Within r2SCAN+rVV10, Sb$_{2}$Te$_{3}$ [Fdd2, No. 43] is found to have a volume-normalised absorption cross-section of a small spherical particle in water over 400–700 nm of 10 μm²/μm³ and a volume-normalised absorption cross-section of a small spherical particle in water over 700–1350 nm of 2.4 μm²/μm³.
Within r2SCAN meta-GGA, Zr2Ir2Au [P4/mbm] is found to have a volume-normalised absorption cross-section of a small spherical particle in water over 400–700 nm of 13 μm²/μm³ and a volume-normalised absorption cross-section of a small spherical particle in water over 700–1350 nm of 5.8 μm²/μm³.
Zn$_{2}$CuPd$_{6}$ [P4$_{2}$/mnm, No. 136] was studied in r2SCAN meta-GGA, where its volume-normalised absorption cross-section of a small spherical particle in water over 400–700 nm equals 18 μm²/μm³ and its volume-normalised absorption cross-section of a small spherical particle in water over 700–1350 nm equals 4.4 μm²/μm³.
CdPdRh2O6 [Cmmm] was studied in r2SCAN meta-GGA, where its volume-normalised absorption cross-section of a small spherical particle in water over 400–700 nm equals 9.2 μm²/μm³ and its volume-normalised absorption cross-section of a small spherical particle in water over 700–1350 nm equals 8.2 μm²/μm³.